Mg2Hf3O8 in P63mc was studied in PBEsol, where its energy of formation equals -3.30 eV/atom.